First-principles data

With LDA, we obtain for ordered Zr0.75Hf0.25O2 (space group Pmm2) a computed minimum direct energy gap of 4.090 eV.
With LDA, we obtain for the rubidium manganese fluoride Rb2MnF4 (space group Fmmm) a conduction-band effective mass of 0.47 m_0.
Calculations on the barium aluminum oxide Ba3Al2O6 (space group I4/mmm) with LDA yield a computed band gap of 1.39 eV.
Experimentally, unstrained Ga2S3 (Cc) has a band gap of 3.4 eV. With HSE06, we obtain for Ga2S3 (space group Cm) (+1.6% uniaxial strain along [001]) a computed band gap of 2.60 eV.
With HSEsol, we obtain for Ba2AgMg4Al3 (space group P-4m2) an electronic density of states near the Fermi level (within about 0.2 eV) of 0.465 states/eV per atom.
Calculations on C10H2CuF12O4 (space group P-1) (at 3 GPa) with DD-r2SCANH yield a maximum atom-resolved spin moment of 0.800 μB.
Calculations on C16H4Cl4P4 (space group P-1) (under 1.5 GPa pressure) with HSE06+D3(BJ) yield a computed band gap of 0.00 eV.
Calculations on Sc2GeO5 (space group C2/c) (under uniaxial strain of +2% in the [010] direction) with HSE06 yield a conduction-band effective mass of 0.65 m_0.
Calculations on Zr3NbCN3 (space group Amm2) with r²SCAN yield a volume of 11.9 Å³/atom.
Calculations on VSn3S2Se6 (space group P2/m) with rev-vdW-DF2 yield a volume of 23.9 Å³/atom.
Calculations on the chromium silicide Cr7Si (space group I4/mmm) with MACE-MPA-0 (machine-learned potential) (remark: without LO-TO splitting) yield a highest optical phonon frequency at Γ of 355 1/cm.
With r²SCAN, we obtain for the Mn-Co-Pt-Ni compound Mn3CoPtNi7 (space group Pmm2) a formation energy of -0.23 eV per atom.
With AM05, we obtain for the ruthenium cobalt silicide Ru2Co3Si10 (space group R-3m) (under 5 GPa pressure) a computed band gap of 0.00 eV.
Calculations on the Li-Zr-Ir-Sn compound LiZrIrSn (space group F-43m) with PET-OMat-S (machine-learned potential) (remark: without LO-TO splitting) yield a highest optical phonon frequency at Γ of 364 1/cm.
Calculations on the magnesium cadmium oxide Mg2Cd5O7 (space group Imm2) with PBEsol (remark: doubtful: the gap is so narrow that the bands may be inverted) yield a hole effective mass m_h* harmonically averaged over directions of 0.375 m_0.
Calculations on the barium copper gold arsenide Ba4CuAuAs2 (space group P4/mmm) with BEEF-vdW yield a volume of 32.5 Å³/atom.
Calculations on SrCa3Po4 (space group Pm-3m) with r²SCAN yield a formation energy of -1.66 eV per atom.
With WC, we obtain for the platinum copper phosphide Pt5CuP (space group P4/mmm) an electronic density of states near the Fermi level (within about 0.2 eV) of 0.788 states/eV per atom.
With SevenNet-0 (machine-learned potential), we obtain for the Cd-Ag compound Cd4Ag5 (space group I4/mmm) a bulk modulus K of 73 GPa.
Calculations on Mg2PbZnTe4 (space group Cm) (on the lattice of Mg2CdZnTe4) with HSE06 yield a computed band gap of 1.11 eV.
With PET-OMAD-S (machine-learned potential), we obtain for the scandium bismuth sulfide ScBiS3 (space group R3c) an elastic constant C44 of 31.79 GPa, a Poisson's ratio (Voigt–Reuss–Hill average) of 0.328, a v_L (polycrystal) of 4.427 km s⁻¹, a speed of sound (shear waves, polycrystal) of 2.240 km s⁻¹ and a Debye temperature from elastic constants of 261.5 K.
Calculations on the gold germanide Au2Ge3 (space group P6_3/mmc) with HSEsol yield an electronic density of states near the Fermi level (within about 0.2 eV) of 0.348 states/eV per atom.
Measurements on unstrained InS (orthorhombic, Pnnm) find an electron mass of 0.4 m_e. Calculations on the indium sulfide InS (space group Pnnm) ([010]–[001] shear strain: +1.5%) with mBEEF yield a conduction-band effective mass of 0.41 m_0.
Calculations on the strontium yttrium iron oxide Sr2YFeO6 (space group Fm-3m) with r²SCAN yield a volume of 13.0 Å³/atom.